## BeZnTe2 (I-42d), temperature: 300
r2SCAN+rVV10 results
phonon thermal conductivity along the c axis at 300 K from r2SCAN Boltzmann transport calculations: 15.88 W/m-K